Computed values

Crystal & Symmetry & Functional & Remark & Calculated band gap [eV] \\
\hline
CaBa4Se3S2 & Cm & r2SCAN meta-GGA & - & 2.5 \\
CaSn$_2$S$_3$ (calcium tin sulfide) & #139 & HSE06 hybrid DFT & doubtful & 0.5 \\